DFT results

crystal, symmetry, case, theory, remark, "ωE (stiffest axis, all other atoms clamped) [cm⁻¹]", single-atom vibrational frequency along the axis of intermediate stiffness with all other atoms frozen [cm⁻¹], lowest principal Einstein frequency of the atom with the rest of the lattice held fixed [cm⁻¹]
ferroelectric orthorhombic HfO₂, -, "substitutional Si on the Hf site complexed with an O interstitial, charge +2, at a 3-fold site of O, C1 symmetry, atom: the defect's O with the shorter distance to its nearest O, with 1 O, 1 Si and 1 Hf as neighbours", r²SCAN, -, 758, 563, 309
AlN, -, "substitutional Zr on the Al site complexed with a N interstitial, charge +1, C1 but nearly Cs symmetry, atom: the defect's N, with 1 N, 2 Al and 1 Zr as neighbours", r²SCAN, the structure changed as it relaxed, 987, 562, 448
GaN, -, "substitutional F on the N site complexed with substitutional P on the N site, charge +2, Cs symmetry, atom: the defect's P, with 4 Ga as neighbours", r²SCAN, -, 472, 413, 410
cubic Y₂O₃, Ia3̄, "substitutional Si on the Y site complexed with substitutional Zr on the Y site, charge -2, C1 symmetry, atom: the defect's Si, with 2 O as neighbours", r²SCAN, -, 420, 370, 221
4H-SiC, -, "substitutional F on the C site complexed with a Si vacancy defect, 4H polytype, charge -2, C1 but nearly Cs symmetry, atom: the defect's F, with 1 Si as neighbours", r²SCAN, -, 615, 278, 245
ZnTe, -, "substitutional Al on the Zn site complexed with substitutional P on the Te site, charge 0, C3v symmetry, atom: the defect's P, with 1 Al and 3 Zn as neighbours", r²SCAN, "the defect has a further local mode, which wasn't calculated; further local modes may be missing", 319, 296, 296
GaAs, -, "substitutional B on the Ga site complexed with substitutional O on the As site, charge +1, Cs symmetry, atom: the defect's B, with 1 O and 2 As as neighbours", r²SCAN, the structure may be metastable in r2SCAN, 1029, 494, 363
baddeleyite (ZrO₂), -, "substitutional La on the Zr site complexed with substitutional N on the O site, charge 0, at a 4-fold site of O, C1 symmetry, atom: the defect's N, with 1 O, 3 Zr and 1 La as neighbours", r²SCAN, -, 674, 646, 438
c-BN, -, "substitutional C on the N site complexed with a B vacancy defect, charge 0, C3v symmetry, atom: the defect's C, with 3 B as neighbours", r²SCAN, -, 980, 974, 580